Within DFT-LDA, the (001) surface of gamma-nickel (8.7 Å film) (remark: doubtful: it includes the strain energy of another functional's geometry) is found to have a surface energy of 2.87 J m-2. In the lab, Ni (Fm-3m) shows a mean surface energy of 2.28 J/m² (crystal-vapor). Within PET-OMAD-S (machine-learned potential), the (112̄0) surface of wurtzite aluminum arsenide (10.0 Å film) is found to have a surface energy of 0.72 J m-2. The (100) surface of rutile VO2 in P42/mnm (11.3 Å film) was studied in DFT (r2SCAN) (remark: doubtful: it includes the strain energy of another functional's geometry), where its surface energy equals 0.68 J m-2. Within PET-OMAD-S (machine-learned potential), the (100) surface of In4AlP5 in I-4 (4.6 Å film) is found to have a surface energy of 1.04 J m-2.